DFT results

Bi2CuF11 (space group P-1) / DFT-r2SCAN / site-projected magnetic moment of Cu 0.96 Bohr magnetons
VCoRuSn (space group F-43m) / DFT-r2SCAN / site-projected magnetic moment of V 0.56 Bohr magnetons / site-projected magnetic moment of Co 1.57 Bohr magnetons
Zr3Ti2Rh3 (space group Immm) / DFT-r2SCAN / site-projected magnetic moment of Ti 0.45 Bohr magnetons
Th6Cd23 (space group Fm-3m) / DFT-r2SCAN / site-projected magnetic moment of Th 0.17 Bohr magnetons
Co5Pt (space group P-62m) / DFT-r2SCAN / site-projected magnetic moment of Pt 0.40 Bohr magnetons
Na5Pu3O12 (space group P-62m) / DFT-r2SCAN / site-projected magnetic moment of Pu 1.64 Bohr magnetons
Ni14PtZn (space group Amm2) / DFT-r2SCAN / site-projected magnetic moment of Pt 0.22 Bohr magnetons / site-projected magnetic moment of Zn -0.03 Bohr magnetons
YCrTiO6 (space group Cc) / r²SCAN+U / site-projected magnetic moment of Cr 0.94 Bohr magnetons
Pu2BrF4 (space group R-3m) / DFT-r2SCAN / site-projected magnetic moment of Pu 4.84 Bohr magnetons
ScRu2Ga (space group P4/mmm) / DFT-r2SCAN / site-projected magnetic moment of Ru 0.19 Bohr magnetons
La8InBi5 (space group I-4) / r²SCAN+rVV10 / site-projected magnetic moment of In -0.06 Bohr magnetons
Li6CrI8 (space group I4/mmm) / r²SCAN+U+rVV10 / site-projected magnetic moment of Cr 3.76 Bohr magnetons
LaMgSn (space group Pnma) / DFT-r2SCAN / site-projected magnetic moment of La 0.29 Bohr magnetons / site-projected magnetic moment of Mg 0.04 Bohr magnetons / site-projected magnetic moment of Sn -0.04 Bohr magnetons
Ac2MgCrO6 (space group P21/c) / r²SCAN+U / site-projected magnetic moment of Cr 1.67 Bohr magnetons
K4YNp3S8 (space group R-3m) / r²SCAN+rVV10 / site-projected magnetic moment of Np 3.65 Bohr magnetons
Zr3AgO (space group Pm-3m) / DFT-r2SCAN / site-projected magnetic moment of Zr 0.05 Bohr magnetons
NiCrTiS4 (space group Imma) / DFT-r2SCAN / site-projected magnetic moment of Ni -0.91 Bohr magnetons / site-projected magnetic moment of Cr 2.70 Bohr magnetons / site-projected magnetic moment of Ti 0.19 Bohr magnetons
CaLaMn2O6 (space group Pmn21) / r²SCAN+U / site-projected magnetic moment of Mn 3.12 Bohr magnetons [observed: La0.5Ca0.5MnO3 (alloy, Pnma): ordered moment 2.02 μB (100 K, devitrified CE-type antiferromagnetic phase, same for Mn3+ and Mn4+, cooled in 7 T, warmed in 3 T, neutron diffraction)]
CrNi5Ir2 (space group Pbam) / DFT-r2SCAN / site-projected magnetic moment of Ir 0.26 Bohr magnetons
Sc5GeSb2 (space group Pnma) / DFT-r2SCAN / site-projected magnetic moment of Ge -0.04 Bohr magnetons
NbP2O7 (space group P21) / DFT-r2SCAN / site-projected magnetic moment of Nb 0.49 Bohr magnetons
La3TiAl8 (space group R3m) / DFT-r2SCAN / site-projected magnetic moment of Ti 1.49 Bohr magnetons
TlInPaCl6 (space group P-31c) / r²SCAN+rVV10 / site-projected magnetic moment of Pa 0.93 Bohr magnetons
VMn6Al5 (space group Immm) / DFT-r2SCAN / site-projected magnetic moment of V -1.93 Bohr magnetons